Calculated properties

[r2SCAN meta-GGA] V diffusion in bulk hcp Ru (remark: this method missed its lab check): Em of the V–vacancy complex on Ru sites = 2.15 eV